Calculated properties

An O atom (neighbours Ga at 1.94 Å (which has 5 O), Zn at 2.01 Å (4 O), In at 2.12 Å (5 O), In at 2.20 Å (5 O); 3.3 Å from the defect) at interstitial H (charge -1; as H on metal; nearest metals Zn at 1.6 Å, Zn at 1.7 Å, In at 3.2 Å, In at 3.4 Å and Zn at 3.4 Å) in a-InGaZnO4 (low density, 5.53 g/cc) was studied in r²SCAN (remark: not checked against measurements; a learned potential made the glass; usually not the lowest form at this charge; without the cell's charged background, about 0.2 eV higher per unit of positive charge; with the core hole its sign may differ), where its initial-state O 1s binding-energy shift (relative to its element's mean in the defect-free film) equals -0.05 eV and its initial-state O 1s binding-energy shift (relative to the same atom without the defect) equals 0.36 eV.